[DFT-r2SCAN] Y3Ir2Si2 (space group Pbcm, #57): density of states at the Fermi energy including spin-orbit interaction = 0.49 per eV per atom, E_coh (SOC) = 5.95 eV per atom
[r2SCAN+rVV10] Rh3Bi12Cl2 (space group Fddd): density of states at the Fermi energy including spin-orbit interaction = 0.14 per eV per atom
[DFT-r2SCAN] La3Cu2Sn4 (space group C2/m, #12): density of states at the Fermi energy including spin-orbit interaction = 0.47 per eV per atom
[DFT-r2SCAN] Nb3V3Sn2 (space group R32, #155): density of states at the Fermi energy including spin-orbit interaction = 0.76 per eV per atom
[DFT-r2SCAN] Cu6Au5Zn (space group Immm, #71): density of states at the Fermi energy including spin-orbit interaction = 0.28 per eV per atom
[DFT-r2SCAN] TiVWMo (space group F-43m, #216): density of states at the Fermi energy including spin-orbit interaction = 0.82 per eV per atom
[DFT-r2SCAN] ScMnPt2 (space group I4/mmm): density of states at the Fermi energy including spin-orbit interaction = 0.34 per eV per atom, E_coh (SOC) = 5.37 eV per atom
[r2SCAN+rVV10] Pr2Bi (space group I4/mmm, #139) (remark: 4f levels left out): density of states at the Fermi energy including spin-orbit interaction = 0.80 per eV per atom
[r2SCAN+rVV10] FeIrSb6 (space group C2/m, #12): density of states at the Fermi energy including spin-orbit interaction = 0.03 per eV per atom
[DFT-r2SCAN] CuAu3Al2 (space group Imma, #74): density of states at the Fermi energy including spin-orbit interaction = 0.23 per eV per atom
[DFT-r2SCAN] Rb3BaAc2O6 (space group C2/m, #12): density of states at the Fermi energy including spin-orbit interaction = 0.58 per eV per atom
[DFT-r2SCAN] Mn5Sn (space group Cmmm, #65): density of states at the Fermi energy including spin-orbit interaction = 0.48 per eV per atom
[DFT-r2SCAN] Bi3PtO7 (space group C2221, #20): density of states at the Fermi energy including spin-orbit interaction = 0.30 per eV per atom
[DFT-r2SCAN] Sr2Pd3AuAs4 (space group P-4m2, #115): density of states at the Fermi energy including spin-orbit interaction = 0.33 per eV per atom
[DFT-r2SCAN] tungsten mononitride (WN) (space group Pnma, #62): density of states at the Fermi energy including spin-orbit interaction = 0.40 per eV per atom, E_coh (SOC) = 6.43 eV per atom
[DFT-r2SCAN] TiIr6Al5 (space group Immm, #71): density of states at the Fermi energy including spin-orbit interaction = 0.27 per eV per atom, E_coh (SOC) = 6.08 eV per atom